Calculated properties

According to DD-PBE0 on HSE06 geometries, a nitrogen interstitial defect (Nᵢ) in 4H-silicon carbide (4H polytype, charge +2, spin 1/2, about Cs symmetry, nucleus: C with 4 Si at 1.84 to 1.90 Å, 3.66 Å from the atom with the most spin, mean of 4 alike) has an isotropic HFCC for ¹³C of 7.73 MHz, an axial component b of the carbon-13 hyperfine tensor (A∥ = a + 2b) of 2.87 MHz and an integrated spin magnetization in the atom's Voronoi volume of 0.025 electrons.